Computed values

Cu4OS (P-43m, No. 215), -1% uniaxial deformation along [111]
functional: GW (G0W0 from LDA)
calculated direct band gap: 1.734 eV

SrCaO2 (R-3m, No. 166), at 4 GPa
functional: rigid-ion Morse (force field)
lowest Γ-point phonon frequency excluding acoustic modes (imaginary reported as negative): 176.4 cm^-1

SrPtZn (Ima2), +0.8% biaxial strain in the (001) plane
functional: SevenNet-l3i5 (machine-learned potential)
ΔE vs. the undeformed cell: 0.788 meV atom⁻¹
mean in-plane normal stress in the tension-positive convention: 0.698 GPa

BaCuSnO4 (I4mm)
functional: SCAN
remark: doubtful
N(E) within ~0.2 eV of EF: 0.115 states/eV per atom

W2AuAl5 (P4/mmm, No. 123), at 5 GPa
functional: PBE
unit-cell parameter a: 3.855 angstrom
lattice parameter c: 8.188 angstrom
calculated density: 9.549 g/cm³
⟨dNN⟩: 2.726 angstrom
distance from aluminum to the closest atom in its first coordination shell: 2.726 angstrom
longest Al–X distance (X = first-shell neighbor): 2.837 angstrom

lithium iron dioxide (LiFeO2) (C2/m, No. 12)
functional: PBEsol
largest on-site spin moment: 2.376 Bohr magnetons
observed: LiFeO2 (tetragonal, I41/amd): ordered moment = 4.5 μB (for Fe, 77 K)

α-titanium
functional: spline MEAM (force field)
K0: 113 GPa
observed: bulk modulus = 108 GPa (hcp)

In5AlN6 (Cm)
functional: PET-OMAD-S (machine-learned potential)
V/N: 14.6 Å³/atom

Ru5CuAl6 (Cmmm), -1.2% uniaxial strain along [001]
functional: PBEsol
N(E) within ~0.4 eV of EF: 0.496 states/eV per atom
ΔE vs. the undeformed cell: 1.394 meV atom⁻¹
uniaxial stress (tension positive): -2.989 GPa

In2Sb2S3Te2Se, freestanding sheet
functional: AM05
remark: doubtful
ionization energy: 4.84 eV

HfMoN2 (P-6m2, No. 187)
functional: LDA
V/N: 10.3 Å³/atom

SnGeSi2O8 (Pmmm, No. 47), ε = +2.4% along [010], all other strain components zero
functional: PBEsol
reciprocal of the direction-averaged inverse hole effective mass: 1.425 m_0
ΔE vs. the undeformed cell: 7.664 meV atom⁻¹
uniaxial stress (tension positive): 11.04 GPa

SnSi3O8 (C2/m, No. 12)
functional: PET-OMat-S (machine-learned potential)
V/N: 9.1 Å³/atom

Sn2GeSe3 (P-3m1, No. 164)
functional: PBE
calculated density: 5.840 g/cm³
⟨dNN⟩: 2.938 angstrom
unit-cell parameter a: 4.176 angstrom
lattice parameter c: 10.30 angstrom
average nearest-neighbor distance at the 6-coordinate Se site: 2.961 angstrom

CsVBr3 (P63/mmc, No. 194), (10-10) biaxial strain, ε∥ = +4.5%, ε⊥ = 0
functional: r²SCAN
remark: not the ground state; without LO-TO splitting
highest Γ-point phonon frequency: 253 cm^-1

GeZr2O6 (C2, No. 5), +0.5% uniaxial deformation along [001]
functional: PBE
unit-cell parameter a: 9.934 angstrom
b-axis length: 6.060 angstrom
lattice parameter c: 6.440 angstrom
calculated density: 3.010 g/cm³
⟨dNN⟩: 1.852 angstrom
distance from oxygen to the closest atom in its first coordination shell: 1.774 angstrom

CoPd2NiGe4 (Pm, No. 6), ε_biax = +1% in the (001) plane
functional: PBEsol
N(E) within ~0.2 eV of EF: 0.333 states/eV per atom
ΔE vs. the undeformed cell: 1.861 meV atom⁻¹
mean in-plane normal stress in the tension-positive convention: 2.112 GPa

AgGaHf2O6 (P4/mmm)
functional: PBEsol
formation energy per atom: -2.05 eV per atom

zinc metasilicate (ZnSiO3) (Ibam, No. 72), ε_biax = +1% in the (100) plane
functional: PBEsol
longest Si–X distance (X = first-shell neighbor): 1.639 angstrom
strain component in the direction normal to (100): -1.678 %

Pb4SSe3 (P4/mmm, No. 123)
functional: PBEsol
formation energy per atom: -0.53 eV per atom

Ge3Si3N8 (Pm, No. 6), ε_biax = +0.8% in the (010) plane
functional: r²SCAN
conduction-band effective mass: 0.36 m_0

AlIn (Pm-3m, No. 221)
functional: PET-OMat-S (machine-learned potential)
relative energy vs. the P4/mmm polymorph: 51.31 meV atom⁻¹

Ti4PtPd3Si8 (Pm, No. 6), +1.2% shear, axes [010] and [001]
functional: PBE
N(E) within ~0.4 eV of EF: 0.488 states/eV per atom
ΔE vs. the undeformed cell: 0.402 meV atom⁻¹
shearing stress: 0.715 GPa

Co2NiSi6 (I4/mmm), -1% uniaxial strain along [110]
functional: r²SCAN
calculated band gap: 0.00 eV